Simulation summary

When CoAuAgIn in No. 119 (at 3 gigapascals) is calculated with PBEsol, the electronic density of states near the Fermi level (within about 0.4 eV) is 0.775 states/eV per atom and the maximum atom-resolved spin moment is 1.161 Bohr magnetons.
When LaAu6Si2 in No. 123 (-0.8% equibiaxial strain in (001)) is calculated with r²SCAN, the electronic density of states near the Fermi level (within about 0.2 eV) is 0.363 states/eV per atom, the energy relative to the unstrained structure is 0.271 meV per atom and the average in-plane stress (tensile positive) is -0.266 GPa.